DFT results

oxygen vacancy near the a-La$_2$O$_3$/a-HfO$_2$ interface, layer: amorphous La$_2$O$_3$, distance from interface 2: 3.5 Å, bonded atoms: 4 La by hybrid DFT (HSE06) (remark: one site in one model; shallow levels aren't counted; a nearby site is lower; a lower state of another sort isn't counted; includes a wider rearrangement of the stack; a lower structure may be missing) → preferred charge state for a Fermi level at the valence band top of amorphous La$_2$O$_3$ 2 e, stable defect charge for the Fermi level at the bottom of the conduction band of amorphous La$_2$O$_3$ 0.00 e